DFT results

- triclinic BiSi2Se6 (P-1, No. 2): r2SCAN+rVV10 mass density 4.46 g cm⁻³, energy above the convex hull of competing phases 50 meV/atom, cohesive energy per atom 3.56 eV per atom
- BaC2 (Cmcm): r2SCAN mass density 4.28 g cm⁻³, energy above the convex hull of competing phases 123 meV/atom, cohesive energy per atom 5.77 eV per atom [lab value: BaC2 (I4/mmm): density = 3.9 g/cm³ (X-ray density)]
- Zn3AlSb3 (C2): r2SCAN+rVV10 mass density 5.49 g cm⁻³, energy above the convex hull of competing phases 32 meV/atom, cohesive energy per atom 2.52 eV per atom
- trigonal MoGe3P5 (P-3m1, No. 164): r2SCAN+rVV10 mass density 4.30 g cm⁻³, energy above the convex hull of competing phases 76 meV/atom, cohesive energy per atom 4.15 eV per atom
- NbMoMn3P5 (Pnma): r2SCAN+rVV10 mass density 5.95 g cm⁻³, energy above the convex hull of competing phases 15 meV/atom, cohesive energy per atom 4.80 eV per atom, electronic density of states at the Fermi level N(EF) 0.45 per eV per atom
- ScSnNbO6 (Pbca): r2SCAN mass density 5.21 g cm⁻³, cohesive energy per atom 6.23 eV per atom
- LaMn2SnBi5 (P4/nmm): r2SCAN+rVV10 mass density 9.09 g cm⁻³, energy above the convex hull of competing phases 87 meV/atom, cohesive energy per atom 3.28 eV per atom, electronic density of states at the Fermi level N(EF) 0.32 per eV per atom
- monoclinic MnAlZrO5 (P21/c, No. 14): r2SCAN+U mass density 5.14 g cm⁻³, energy above the convex hull of competing phases 106 meV/atom